First-principles data

Within r²SCAN+rVV10, SnEu3I8 in R-3m, no. 166 is found to have a minimum tin–iodine bond distance d_min of 3.20 Å and a minimum europium–iodine bond distance d_min of 3.23 Å.
Nb21S8 in I4/m was studied in r2SCAN, where its minimum niobium–sulfur bond distance d_min equals 2.44 Å.